Simulation summary

CaCo2SiPb (space group I4mm, No. 107) by HSE06 => mean density of states in a window of roughly ±0.2 eV centred on EF 0.222 states/eV per atom
Ti2N (space group P-3m1, No. 164) by PBEsol => mean density of states in a window of roughly ±0.2 eV centred on EF 1.083 states/eV per atom, average band velocity magnitude at EF 2.079 10⁵ m/s, polarization-averaged intraband plasma energy 3.952 eV, ħω_p,ab 3.790 eV, c-axis unscreened plasma energy 4.258 eV, mean ρ0 × λ over crystal directions 7.709 10⁻¹⁶ Ω m²
CaLaNiCu (space group Amm2) by HSE06 => mean density of states in a window of roughly ±0.2 eV centred on EF 0.595 states/eV per atom, average band velocity magnitude at EF 3.982 10⁵ m/s
W3Si4 (space group I4/mmm, No. 139) by rSCAN => mean density of states in a window of roughly ±0.2 eV centred on EF 0.176 states/eV per atom
HfSnTe4 (space group P3m1) by rVV10 => mean density of states in a window of roughly ±0.2 eV centred on EF 0.397 states/eV per atom, VRH shear modulus G 9.34 GPa, E_VRH 25.18 GPa, stiffness matrix element C11 59.41 GPa, stiffness matrix element C12 28.17 GPa, stiffness matrix element C13 15.71 GPa
Ga3Al2N4P (space group R3m, No. 160), +1% biaxial strain in the (10-10) plane, other dimensions held by r2SCAN+D3(BJ) => mean density of states in a window of roughly ±0.2 eV centred on EF 0.064 states/eV per atom, strain energy per atom 3.013 meV per atom, ⟨σ∥⟩ (tension positive) 3.901 GPa
Au3Li (space group P4/mmm, No. 123) by HSE06 => mean density of states in a window of roughly ±0.2 eV centred on EF 0.207 states/eV per atom
LaTiN2 (space group P4/mmm, No. 123) by LDA => mean density of states in a window of roughly ±0.2 eV centred on EF 0.505 states/eV per atom, average band velocity magnitude at EF 2.759 10⁵ m/s
CuInSn (space group P4/nmm, No. 129) by WC => mean density of states in a window of roughly ±0.2 eV centred on EF 0.394 states/eV per atom
Al2MoVN4 (space group P3m1, No. 156) by HSE06 => mean density of states in a window of roughly ±0.2 eV centred on EF 0.194 states/eV per atom
Hf2TiMnAl3 (space group P6mm, No. 183) by optB86b-vdW => mean density of states in a window of roughly ±0.2 eV centred on EF 0.769 states/eV per atom, near-EF spin polarization 31.56 %, largest local magnetic moment (spin contribution) 1.631 Bohr magnetons
BaPtIn5 (space group P4/mmm, No. 123) by PBEsol => mean density of states in a window of roughly ±0.2 eV centred on EF 0.380 states/eV per atom, VRH shear modulus G 32.05 GPa, E_VRH 80.91 GPa, stiffness matrix element C11 112.7 GPa, stiffness matrix element C12 29.06 GPa, stiffness matrix element C13 34.70 GPa
Ba2Zn4AlGaGe2 (space group Amm2) by HSE06 => mean density of states in a window of roughly ±0.2 eV centred on EF 0.288 states/eV per atom
TiMn2Ga (space group Fm-3m, No. 225), on the lattice of WMn2Ga by WC (remark: doubtful) => mean density of states in a window of roughly ±0.2 eV centred on EF 0.630 states/eV per atom, average band velocity magnitude at EF 1.858 10⁵ m/s, near-EF spin polarization -59.77 %, largest local magnetic moment (spin contribution) 1.951 Bohr magnetons
Mn4Pd4Ge (space group I4/mmm, No. 139) by r²SCAN (remark: not the ground state) => mean density of states in a window of roughly ±0.2 eV centred on EF 0.432 states/eV per atom, near-EF spin polarization -22.03 %, largest local magnetic moment (spin contribution) 4.152 Bohr magnetons
Nb3W (space group Pm-3n, No. 223), +1.12% shear strain between [001] and [110] by PBEsol => mean density of states in a window of roughly ±0.2 eV centred on EF 1.209 states/eV per atom, strain energy per atom -0.004 meV per atom, σ_shear 0.050 GPa
ordered Sc2Si0.5Ge0.5S (space group I-4m2, No. 119), on the lattice of Y4SiGeS2 by LDA => mean density of states in a window of roughly ±0.2 eV centred on EF 0.223 states/eV per atom
Sr2Cu (space group I4/mcm), on the lattice of Sr2Au by r²SCAN => mean density of states in a window of roughly ±0.2 eV centred on EF 0.780 states/eV per atom, polarization-averaged intraband plasma energy 3.586 eV, ħω_p,ab 3.485 eV, c-axis unscreened plasma energy 3.779 eV, mean ρ0 × λ over crystal directions 19.56 10⁻¹⁶ Ω m², resistivity–mean free path product in the basal plane 20.44 10⁻¹⁶ Ω m²
MnZnSe2 (space group R-3m, No. 166) by AM05 (remark: not the ground state) => mean density of states in a window of roughly ±0.2 eV centred on EF 0.400 states/eV per atom, average band velocity magnitude at EF 3.348 10⁵ m/s, near-EF spin polarization 4.54 %, largest local magnetic moment (spin contribution) 4.171 Bohr magnetons
Mg2CdNi3Zn2 (space group Immm, No. 71), on the lattice of Mg2CdPd3Zn2 by HSE06 => mean density of states in a window of roughly ±0.2 eV centred on EF 0.245 states/eV per atom
YPdCu4 (space group R3m, No. 160) by HSE06 (remark: doubtful: the average over energy may be far from the value at the Fermi level itself, and can even change the other way) => mean density of states in a window of roughly ±0.2 eV centred on EF 0.480 states/eV per atom
Zr2Ti3VO2 (space group Imm2, No. 44), -1.2% uniaxial strain along [010] by MGGAC => mean density of states in a window of roughly ±0.2 eV centred on EF 0.567 states/eV per atom
YAuAgMg (space group F-43m) by WC => mean density of states in a window of roughly ±0.2 eV centred on EF 0.635 states/eV per atom, average band velocity magnitude at EF 5.821 10⁵ m/s
SrCa2LaNi (space group P4/mmm, No. 123) by PBEsol => mean density of states in a window of roughly ±0.2 eV centred on EF 0.779 states/eV per atom, VRH shear modulus G 17.27 GPa, E_VRH 43.23 GPa, stiffness matrix element C11 50.70 GPa, stiffness matrix element C12 11.50 GPa, stiffness matrix element C13 18.79 GPa